| Formula | Symmetry | System | Functional | Remark | Result |
|---|---|---|---|---|---|
| an extra Sb atom in amorphous Cu50Zr50 | - | relaxed from the largest voids, mean over sites | DFT-r2SCAN | a learned potential made the glass | net Bader charge on Sb in the relaxed resting position -1.22 e; atomic volume of Sb at its relaxed site from Bader analysis 26.5 Å3; m_Sb at the local minimum 0 μ_B; distance from Sb to its nearest neighbor at rest 2.63 angstrom |
| α-cristobalite SiO2(101) with 4.9 single silanols per nm² | - | Sb atom (in C6H18BiClSbSi2; bonded to 2 Si and Bi) of the adsorbed product of the step O-BiCl2* + Sb(SiMe3)3 → O-BiCl(Sb(SiMe3)2)* + SiMe3Cl (earlier: BiCl3 binds at O-H and loses Cl as HCl), coverage 0.61 per nm² | r²SCAN on r²SCAN+rVV10 geometries | the product may have lower forms; less sure, as electrons probably drifted into a level that the hole pulls down | Bader atomic charge q(Sb) in the core-hole final state, hole charge counted -0.68 e; Bader electron gain ΔN of the adsorbate in response to core ionization (overestimates the transferred charge) 0.14 |
| Sb atom inserted into amorphous SiBCN containing 8% H | - | charge +4, mean over cells' lowest sites | DFT-r2SCAN | the glass is a bond-switching model; the guest binds to a flaw of the glass in some cells | net atomic charge of Sb from Bader analysis 1.16 e; net magnetic moment (spin) 1 μ_B |
| TaN | P-6m2 | Sb migration by the interstitial mechanism | DFT-r2SCAN | - | QTAIM charge of Sb in the ground-state configuration -0.35 e; magnetic moment of Sb in the lowest-energy state 0.06 μ_B; ground-state relaxation volume 31.0 Å3; shortest Sb-N distance in the lowest-energy state 2.12 angstrom; shortest Sb-Ta distance in the lowest-energy state 2.44 angstrom |
| Au | Fm-3m, cubic | point defect Sb_Au | DFT-r2SCAN | - | q_Bader(Sb) 0.67 e; local magnetic moment on Sb 0 μ_B; relaxation volume ΔV_rel 7.2 Å3; d_min(Sb-Au) 2.96 angstrom |
| one Sb interstitial in phosphorus-doped silica glass with one P per eight Si | - | charge +1, mean over cells' lowest sites | DFT-r2SCAN | the glass is a bond-switching model | net atomic charge of Sb from Bader analysis 1.25 e; net magnetic moment (spin) 1.3 μ_B |
| Sb_Ta in a-Ta₄N₅ | - | mean over sites | DFT-r2SCAN | a learned potential made the glass | net atomic charge of Sb from Bader analysis 0.97 e; V_Bader(Sb) 18.2 Å3; magnetic moment of Sb 0 μ_B; d_NN of Sb 2.07 angstrom |